SevenNet-l3i5 (machine-learned potential) predicts that Ga2S2Te in I41md (+3.6% (001) biaxial strain, out-of-plane dimension fixed) has an energy relative to the unstrained cell of 12.88 meV/atom and a mean in-plane stress, positive in tension of 1.983 GPa.
GFN1-xTB (tight binding) gives ordered Zr0.25Ti0.75N in Pm-3m (+2% strain along the [001] axis, no transverse cell relaxation) an energy relative to the unstrained cell of 5.119 meV/atom and a uniaxial stress, positive in tension of 7.395 GPa.
DFT (PBEsol) predicts that InAl3As4 in Cm (-2% uniaxial strain along [001]) has an energy relative to the unstrained cell of 2.920 meV/atom and a uniaxial stress, positive in tension of -1.883 GPa.
EAM (force field) gives TiTaWMo intermetallic in Cmm2 (+1.6% (010) biaxial strain, out-of-plane dimension fixed) an energy relative to the unstrained cell of 11.87 meV/atom and a mean in-plane stress, positive in tension of 6.869 GPa.
Stillinger-Weber (force field) gives ordered Hg0.5Zn0.5Se0.5Te0.5 in R3m (-3% (10-10) biaxial strain, out-of-plane dimension fixed) an energy relative to the unstrained cell of 21.84 meV/atom and a mean in-plane stress, positive in tension of -4.558 GPa.
MACE-MPA-0 (machine-learned potential) gives CoFeNi2 intermetallic in P4mm (+2% axial strain in the [001] direction) an energy relative to the unstrained cell of 2.373 meV/atom and a uniaxial stress, positive in tension of 3.449 GPa.
PET-OMat-S (machine-learned potential) gives the cobalt nickel tin sulfide Co3Ni3Sn4S4 in Cm ((001) in-plane biaxial strain of +0.8%) an energy relative to the unstrained cell of 0.898 meV/atom and a mean in-plane stress, positive in tension of 1.094 GPa.
DFT (PBEsol) gives spinel AgIn5S8 ((001) in-plane biaxial strain of +1%) an energy relative to the unstrained cell of 0.680 meV/atom and a mean in-plane stress, positive in tension of 0.516 GPa.
PET-OMat-S (machine-learned potential) gives TiNbRu2 intermetallic in P4/mmm (-0.75% axial strain in the [110] direction) an energy relative to the unstrained cell of 0.531 meV/atom and a uniaxial stress, positive in tension of -1.476 GPa.
DFT (PBEsol) predicts that the barium titanium tin oxide Ba2TiSnO6 in P4/mmm ((001) in-plane biaxial strain of -1.5%) has an energy relative to the unstrained cell of 6.746 meV/atom and a mean in-plane stress, positive in tension of -5.288 GPa.
r2SCAN meta-GGA predicts that the tantalum vanadium nitride TaVN2 in P-6 (-0.75% axial strain in the [1-100] direction) has an energy relative to the unstrained cell of 0.827 meV/atom and a uniaxial stress, positive in tension of -3.178 GPa.
r²SCAN+D3(BJ) predicts that the sodium bismuth sulfide NaBiS2 in R-3m (+1.6% (0001) biaxial strain, out-of-plane dimension fixed) has an energy relative to the unstrained cell of 4.287 meV/atom and a mean in-plane stress, positive in tension of 1.936 GPa.
PET-OMat-S+D3(BJ) (machine-learned potential) predicts that Ge3SiO8 in Immm (-3.6% uniaxial strain along [100], other dimensions held) has an energy relative to the unstrained cell of 22.25 meV/atom and a uniaxial stress, positive in tension of -22.52 GPa.
Tersoff (force field) gives Si in C2/m (+1.2% axial strain in the [100] direction) an energy relative to the unstrained cell of 0.987 meV/atom and a uniaxial stress, positive in tension of 1.261 GPa.
DFT (PBE) gives 2H-Si0.5Ge0.5 (+2.4% (10-10) biaxial strain, out-of-plane dimension fixed) an energy relative to the unstrained cell of 14.24 meV/atom and a mean in-plane stress, positive in tension of 4.069 GPa.
GFN1-xTB (tight binding) predicts that the indium lead telluride InPb4Te5 in I4/mmm (-3% axial strain in the [100] direction) has an energy relative to the unstrained cell of 2.089 meV/atom and a uniaxial stress, positive in tension of -0.999 GPa.